amorphous indium gallium zinc oxide with an atomic ratio of In:Ga:Zn = 2:3:1, Zn atom (bonded to 4 O; 3.99 Å from the defect) at interstitial H (charge +1; as a hydroxyl; nearest metals In at 2.7 Å, In at 2.8 Å, In at 2.9 Å, In at 2.9 Å and In at 3.0 Å); DFT-r2SCAN (remark: not checked against measurements; a learned potential made the glass; without the cell's charged background, about 0.2 eV higher per unit of positive charge; with the core hole its sign may differ); initial-state Zn 1s core-level binding energy shift relative to the Zn average in the defect-free film 0.35 eV; ΔEB(Zn 1s, initial state) with respect to the same site in the defect-free cell 0.07 eV
amorphous Ga-Zn-O with Ga:Zn = 5:1, O atom (bonded to 2 Ga and 1 Zn; 3.03 Å from the defect) at an O vacancy holding one H (charge +1; as H on metal; the missing O was bonded to 2 Ga and 2 Zn; nearest metals Ga at 1.9 Å, Zn at 2.0 Å, Zn at 2.3 Å, Ga at 2.4 Å and Ga at 3.2 Å); HSE06 on r²SCAN geometries (remark: such values missed their lab check; a learned potential made the glass); ¹⁷O quadrupole coupling C_Q (eQV_zz/h) 3.71 MHz
amorphous Si3N4 with 4.3 NH2 and 4.3 NH per nm², trimethoxy(propyl)silane adsorbed, 1.16 nm² cell; rev-vdW-DF2//r²SCAN+rVV10 (remark: not checked against measurements; one patch of a glass that a learned potential made; the slab has a lower form); molecular ΔE_ads (negative for binding) -0.81 eV
gas-phase dissociative ionization e⁻ + InMe2(SH) → InMe(SH) + CH3⁺ + 2 e⁻; r²SCAN-D4//ωB97X-D3(BJ) (remark: not checked against measurements); thermochemical reaction threshold ΔE(0 K) 12.54 eV
second transition state for Ga–P bond cleavage in Ga(OH)2(H2O)-PH2 (GaP cluster model) by H3PO4 in aqueous solution, 3 further explicit waters, etchant at 1 mol/L, a path on which the metal first binds the new group; at this point: 2 H transfers; ωB97M-V/SMD//B3LYP-D4; Wiberg index of the scissile Ga–P bond to the leaving group 0.83; net atomic charge of the gallium centre from intrinsic atomic orbitals 1.16 e; partial charge on the leaving phosphorus from intrinsic atomic orbital analysis 0.06 e
free-standing (100) slab of antipolar orthorhombic (Pbca) Hf0.5Zr0.5O2 with 6 cation layers, indices defined for lattice constants 10.0, 5.2, 5.1 Å, hafnium and zirconium occupying alternate planes, double-sided adsorption with 4 H2O per side in a 27 Å² cell; one-shot HSE06 on r²SCAN+rVV10 orbitals and geometries (remark: not checked against measurements; some molecules are loosely bound and turn easily; sensitive to the arrangement of H; the k-mesh can miss a band edge); electron affinity measured from the bulk EC to the mean of the two surface vacuum levels 2.99 eV
reaction Al(acac)(CH3)* → Al(acac)* + CH3* on Ru(0001), acac: acetylacetonate; harmonic transition-state theory on RPBE//rev-vdW-DF2; log10 of the forward rate constant in s⁻¹ at 200 °C 3.6; log10 of the forward rate constant in s⁻¹ at 300 °C 5.2; log10 of the forward rate constant in s⁻¹ at 400 °C 6.3; log10 of the backward rate constant in site⁻¹ s⁻¹ at 300 °C and unit coverages 10.9
wurtzite beryllium oxide [P63mc], Zn interstitial (Zn_i); r²SCAN with HSE06 band edges (remark: a lower state may be missing; a further charge may be stable); minimum stable charge q_min -4 e